Simulation summary

[harmonic transition-state theory on optB88-vdW//rev-vdW-DF2] I atom transfer from adsorbed Al(CH₃)₃I to the Al-terminated Al₃Ta(110) surface, leaving Al(CH₃)₃* (remark: the same calculation in rev-vdW-DF2 missed its lab check on barriers; only an estimate, as no saddle converged): log10 k_fwd (s⁻¹) at 200 °C = 11.3, log10 k_fwd (s⁻¹) at 300 °C = 11.7, log10 k_fwd (s⁻¹) at 400 °C = 12.0, log10 of the backward rate constant in site⁻¹ s⁻¹ at 300 °C and unit coverages = 9.6